DFT results

We ran r2SCAN on Ca2MgRh2 (P4/mbm) and found that its nearest-neighbour spacing d(Rh–Rh) is 2.60 Å, its NN Mg–Rh separation is 2.73 Å and its NN Ca–Rh separation is 2.93 Å.
When beta′-MoO3 (P21/c) is calculated with r2SCAN, the stiffness coefficient c11 is 139 GPa, the stiffness coefficient c12 is 9.6 GPa, the stiffness coefficient c13 is 5.2 GPa, the stiffness coefficient c22 is 74.9 GPa, the stiffness coefficient c23 is 15.0 GPa and the stiffness coefficient c33 is 62.3 GPa.